First-principles data

PET-OMat-S (machine-learned potential) predicts that BiPbZn2 [Pm] (remark: doubtful) has a G_H of 7.89 GPa, a Young's modulus (Voigt–Reuss–Hill average) of 22.40 GPa, a Poisson's ratio from the Hill-averaged bulk and shear moduli of 0.420, a v_L (polycrystal) of 2.484 km/s, a S-wave velocity of the polycrystalline material of 0.923 km/s and a Debye temperature derived from elastic moduli of 107.4 K.
MACE-MPA-0 (machine-learned potential) predicts that TiPtMgO4 [Imma] has a G_H of 27.45 GPa, a Young's modulus (Voigt–Reuss–Hill average) of 75.48 GPa, a Poisson's ratio from the Hill-averaged bulk and shear moduli of 0.375, a v_L (polycrystal) of 4.598 km/s, a S-wave velocity of the polycrystalline material of 2.058 km/s and a Debye temperature derived from elastic moduli of 300.9 K.
PET-MAD-S 1.6 (machine-learned potential) gives ZrMoC2 [P4/mmm] (on the lattice of TaMoC2) a G_H of 141.4 GPa, a Young's modulus (Voigt–Reuss–Hill average) of 374.1 GPa, a c11 of 510.0 GPa, a c12 of 391.5 GPa, a c13 of 158.0 GPa and a c33 of 726.5 GPa.
PET-OMat-S (machine-learned potential) predicts that SnHgCdTe4 [I-4] has a G_H of 11.39 GPa, a Young's modulus (Voigt–Reuss–Hill average) of 28.70 GPa, a c11 of 30.11 GPa, a c12 of 18.32 GPa, a c13 of 13.97 GPa and a c33 of 27.88 GPa.
DFT (PBEsol) gives TlSe-type TlInTe2 a G_H of 15.49 GPa, a Young's modulus (Voigt–Reuss–Hill average) of 38.94 GPa, a c11 of 40.30 GPa, a c12 of 17.53 GPa and a c13 of 16.52 GPa.
MACE-MPA-0 (machine-learned potential) predicts that NiTiGeSi [Pm] has a G_H of 46.91 GPa and a Young's modulus (Voigt–Reuss–Hill average) of 123.9 GPa.
PET-OMAD-S+D3(BJ) (machine-learned potential) predicts that ZnCdBr2I2 [Pmm2] has a G_H of 7.99 GPa, a Young's modulus (Voigt–Reuss–Hill average) of 21.16 GPa and a Poisson's ratio from the Hill-averaged bulk and shear moduli of 0.324.
MACE-MPA-0 (machine-learned potential) predicts that TiCrCuTe4 [Ima2] (remark: doubtful) has a G_H of 17.34 GPa, a Young's modulus (Voigt–Reuss–Hill average) of 47.04 GPa, a Poisson's ratio from the Hill-averaged bulk and shear moduli of 0.357, a v_L (polycrystal) of 3.567 km/s, a S-wave velocity of the polycrystalline material of 1.684 km/s and a Debye temperature derived from elastic moduli of 190.1 K.
PET-MAD-S 1.6 (machine-learned potential) predicts that Al5InSb6 [Pmm2] has a G_H of 25.04 GPa, a Young's modulus (Voigt–Reuss–Hill average) of 64.25 GPa, a Poisson's ratio from the Hill-averaged bulk and shear moduli of 0.283, an empirically estimated Vickers hardness of 3.781 GPa, a v_L (polycrystal) of 4.304 km/s and a S-wave velocity of the polycrystalline material of 2.368 km/s.
PET-OMat-S (machine-learned potential) gives WZrSi4 [F222] a G_H of 119.5 GPa and a Young's modulus (Voigt–Reuss–Hill average) of 288.0 GPa.
PET-OMat-S (machine-learned potential) predicts that WVC [Pna21] has a G_H of 136.1 GPa, a Young's modulus (Voigt–Reuss–Hill average) of 351.2 GPa, a Poisson's ratio from the Hill-averaged bulk and shear moduli of 0.291, a v_L (polycrystal) of 6.312 km/s, a S-wave velocity of the polycrystalline material of 3.430 km/s and a Debye temperature derived from elastic moduli of 500.2 K.
Experiment gives unstrained GaAs (F-43m) a Young's modulus of 118 GPa. Experiment gives unstrained GaAs (phase not stated) a shear modulus of 46.6 GPa (isotropic average). DFT (PBEsol) gives gallium arsenide [P6_3mc] (using the InAs cell parameters) (remark: doubtful) a G_H of 28.41 GPa, a Young's modulus (Voigt–Reuss–Hill average) of 57.68 GPa, a c11 of 59.68 GPa, a c12 of 3.52 GPa, a c13 of -3.69 GPa and a c33 of 66.70 GPa.
When ZnTe (F-43m) is measured, the shear modulus is 23.5 GPa, the Young's modulus is 61.1 GPa, the Poisson's ratio is 0.31 and the longitudinal speed of sound is 3.8 km/s (298 K). When ZnTe (phase not stated) is measured, the Debye temperature is 220 K (calorimetric, T to 0 limit, from fit to heat capacity data). DFT (LDA) gives zinc telluride [P6_222] a G_H of 30.72 GPa, a Young's modulus (Voigt–Reuss–Hill average) of 80.55 GPa, a Poisson's ratio from the Hill-averaged bulk and shear moduli of 0.311, a v_L (polycrystal) of 4.107 km/s, a S-wave velocity of the polycrystalline material of 2.152 km/s and a Debye temperature derived from elastic moduli of 247.9 K.
PET-OMAD-S (machine-learned potential) predicts that Zr2TiN3 [P2/m] has a G_H of 135.7 GPa, a Young's modulus (Voigt–Reuss–Hill average) of 343.7 GPa, a Poisson's ratio from the Hill-averaged bulk and shear moduli of 0.267, a v_L (polycrystal) of 7.893 km/s, a S-wave velocity of the polycrystalline material of 4.454 km/s and a Debye temperature derived from elastic moduli of 662.8 K.
MACE-MPA-0 (machine-learned potential) predicts that ordered AlP0.2As0.8 [I-4] has a G_H of 37.58 GPa, a Young's modulus (Voigt–Reuss–Hill average) of 98.64 GPa, a c11 of 128.6 GPa, a c12 of 61.94 GPa, a c13 of 71.72 GPa and a c33 of 120.9 GPa.
DFT (PBEsol) gives Hg3SeTe2 [I-4m2] (using the Cd3SeTe2 cell parameters) a G_H of 13.37 GPa, a Young's modulus (Voigt–Reuss–Hill average) of 36.74 GPa, a c11 of 72.93 GPa, a c12 of 31.12 GPa, a c13 of 43.45 GPa and a c33 of 57.10 GPa.